First-principles data

| Compound | Symmetry | Method | Bulk modulus B [GPa] |
|---|---|---|---|
| Ta$_3$Mn$_2$Fe | P4/mmm | r2SCAN | 241 |
| Fe$_3$CoPd$_2$ | P4/mmm | MACE-MPA-0 (machine-learned potential) | 164 |